Calculations on interstitial O near the HfO₂/Ge(001) interface (5.9 Å into the amorphous HfO2 from interface 1, the upper (001) face of Ge against HfO2, bonded to 3 Hf + 1 O at charge 0, bonded to 3 Hf at charge -2, Fermi level at the VBM of Ge, against O2 molecules) with hybrid DFT (HSE06) (remark: one site in one model; not checked against measurements) yield an E^f (q = 0) of 0.88 eV and an E^f (q = -1) of 1.62 eV.
With DFT (r2SCAN), we obtain for amorphous indium tin zinc oxide (In:Sn:Zn = 1:1:1 in atomic ratio) with interstitial hydrogen (charge state -1, OH group bound to Zn (1.91 Å) and In (2.25 Å) through O, H···O distance to the next O 1.62 Å) (remark: a learned potential made the glass; this method's wavenumbers just missed their lab check) a ν_O-H (harmonic) of 3052 cm⁻¹, an O–H bond distance of 0.995 Å and a Bader net charge on hydrogen of 0.61 e.
With ωB97X-D3(BJ), we obtain for the gas-phase silylation SiH(N(CH3)2)3 + Si2H6 → CH3N(CH3)SiH(SiH3)N(CH3)CH3 + SiH3N(CH3)2 a Si-Si distance (new bond in the first product) of 2.34 Å, a Si-Si Mayer bond order (new bond in the first product) of 0.93, a Hirshfeld partial charge on Si at the reaction center of the first product of 0.31 e, a d(Si–N) of the new bond in the second product of 1.72 Å, a Mayer bond order (MBO) of the newly formed Si–N bond in the second product of 1.11 and a q_Hirshfeld(Si) in product 2 of 0.34 e.
Calculations on a gallium vacancy complexed with substitutional zinc on the gallium site in alpha-gallium nitride (spin-polarized, total moment 3 μB at charge state -1 and 2 μB at charge state -2) with hybrid DFT (HSE06) (remark: the spin is unsure; the pair isn't bound at some charges) yield a (−/2−) defect level above the top of the valence band of 1.67 eV and a (−/2−) defect level below the bottom of the conduction band of 1.55 eV.
Calculations on Ni on La's site in hexagonal La2O3 (P-3m1) (net spin 3 μB at charge 0 and 2 μB at charge -1) with DFT (r2SCAN) (remark: the carrier changes its orbital on the way; such barriers missed their lab check, and real ones can be far lower) yield a Marcus electron-capture barrier, q = 0 of 0.68 eV.
Calculations on P on Si's site in Si2N2O (Cmc21) (net spin 1 μB at charge 0 and 0 μB at charge -1) with DFT (r2SCAN) (remark: one charge is never the lowest (negative U); it has rearranged away from the named sites; such energies were too low in their lab check) yield a vertical defect-to-conduction-band transition energy, initial charge -1 of 4.66 eV and a vertical emission energy for radiative capture of a hole by the defect in charge state -1 of 0.96 eV.
With PBEsol ΔSCF on r2SCAN geometries, we obtain for substitutional silicon on the aluminum site complexed with substitutional carbon on the oxygen site in alpha-alumina (charge -3, atom: C with 1 Si at 1.70 Å and 3 Al at 1.88 to 1.96 Å, part of the defect) (remark: such values missed their lab check; less sure, as charge may have moved towards the hole) a C 1s core-level shift with respect to C_Al in the +1 charge state of -12.72 eV.
Calculations on an O atom (of a hydroxyl; neighbours Ga at 2.12 Å (which has 4 O), In at 2.15 Å (6 O), In at 2.24 Å (6 O); H at 0.978 Å; 0.98 Å from the defect) at an O vacancy holding two H (charge +2; as one H on metal and a hydroxyl; the missing O was bonded to 2 In and 2 Ga; nearest metals Ga at 2.0 Å, In at 2.3 Å, Ga at 2.3 Å, In at 3.0 Å and In at 3.3 Å) in amorphous indium gallium oxide with an atomic In:Ga ratio of 1:1 with DFT (r2SCAN) (remark: such values missed their lab check; a learned potential made the glass) yield a ¹⁷O quadrupole coupling constant (C_Q) of -5.29 MHz and an asymmetry η_Q of the quadrupole coupling tensor of 0.52.
With harmonic transition-state theory on rev-vdW-DF2, we obtain for CHCHCCCHCHCC(ads) → CCHCCCHCHCC(ads) + H(ads) on the Rh(100) surface (remark: this method missed its lab check on barriers) a log10 of the forward rate coefficient in s⁻¹ at 200 °C of 6.9, a log10 of the forward rate coefficient in s⁻¹ at 300 °C of 8.1, a log10 of the forward rate coefficient in s⁻¹ at 400 °C of 8.9 and a log10 of the site-normalized backward rate constant in s⁻¹ at unit coverages, 300 °C of 7.4.
With PW6B95-D3(BJ)//ωB97X-D3(BJ), we obtain for the gas-phase protolysis NiCp2 + HBr → NiCpBr + CpH (remark: the same calculation in ωB97M-V missed its lab check on activation energies; part of the path wasn't followed, so the barrier may be higher) a ΔH‡(298 K) relative to separated reactants on the triplet surface of 59.8 kJ/mol.
With PBEsol on r2SCAN geometries, we obtain for Niᵢ diffusion in molybdenum phosphide (P6̄m2, hexagonal) (remark: not checked against measurements) an E_m along [001] of 2.03 eV, an upper bound on the 3D migration barrier of 3.30 eV and a solution energy at the highest saddle point, relative to bulk Ni of 4.08 eV.
Calculations on monolayer SnS2 on a polar monolayer of CuBiP2S6 (√3×√3 on 1×1 cells, rotated by 30°, the polar layer strained to fit, the polar layer's dipole towards SnS2, which lies on its side with the Cu) with HSE06 on r2SCAN+rVV10 geometries (remark: not checked against measurements) yield a calculated VBM–CBM gap of 1.6 eV.
Calculations on gallium antimonide (F4̄3m, cubic) (relaxed [111] tensile loading at a fixed hydrostatic pressure of 8 GPa, with the pressurized crystal as the stress and strain reference) with DFT (r2SCAN) yield a transverse strain perpendicular to the loading direction and to [11̄0] at 15% tensile strain of -3.0 %, a transverse strain perpendicular to the loading direction and to [11̄0] at 17.5% tensile strain of -3.5 %, a transverse strain perpendicular to the loading direction and to [11̄0] at 20% tensile strain of -4.3 %, a transverse strain perpendicular to the loading direction and to [11̄0] at 22.5% tensile strain of -5.0 % and a transverse strain perpendicular to the loading direction and to [11̄0] at 25% tensile strain of -6.3 %.
With HSE06-D3(BJ)//r2SCAN+rVV10, we obtain for the reaction N2H4 → NHNH2* + H* (dissociative adsorption) on bare monoclinic ZrO2(-111) (1.33 nm² cell) (remark: not checked against measurements) a ΔE_ads of the pre-reaction complex (negative when bound) of -1.87 eV, an energy of reaction from isolated reactants to product of -1.16 eV and a reaction energy from the separated reactants to the product, at the best site found of -1.69 eV.
With HSE06 ΔSCF on r2SCAN geometries, we obtain for an oxygen vacancy complexed with substitutional magnesium on the titanium site in rutile titanium dioxide (P4₂/mnm, tetragonal) (charge 0, atom: Mg with 5 O at 1.94 to 2.03 Å, part of the defect) (remark: such values missed their lab check, which had only other elements; the frozen core may make Mg's shifts 10 to 20% too large) a Mg 2p core-level shift with respect to Mg_Ti in the -2 charge state of 0.36 eV.
With LDA on r2SCAN+rVV10 geometries, we obtain for a free-standing (001) film of 6 cation layers cut from monoclinic (P21/c) HfO2 (2×1 cell, bare, doped with 2 Lu for Hf and 1 O vacancy per 53 Å² cell, dopants in the second cation layer) (remark: the same calculation in r2SCAN+rVV10 missed its lab check; includes a move of the O vacancy to the surface) a Lu segregation energy relative to the film centre, negative when favourable of -0.575 eV per Lu.